| Compound | Space group | Case | Theory | Remark | Result |
|---|---|---|---|---|---|
| vapor-phase ligand metathesis of SiHCl3 with AlI3 giving SiHCl2I and AlClI2 | - | - | PBE0-D3(BJ)//ωB97X-D3(BJ) | not checked against measurements | Δ‡H at 298 K (singlet PES, referenced to separated reactants) 43.5 kJ mol⁻¹ |
| monoclinic HfO2 | P21/c | Sc on Hf's site, net spin 1 μB at charge 0 and 0 μB at charge -1 | DD-r²SCAN | the same atoms are lower as another defect; such values missed their lab check | vertical emission energy for radiative capture of an electron by the defect in charge state 0 4.14 eV |